Calculated properties

Task: estimate the r2SCAN result for cubic AlAuAgSc (space group F-43m).
Answer: interband ε2 (0.5 eV) 6.1, interband ε2 (0.75 eV) 18, interband ε2 (1 eV) 19, interband ε2 (1.25 eV) 35, interband ε2 (1.5 eV) 28 and interband ε2 (2 eV) 18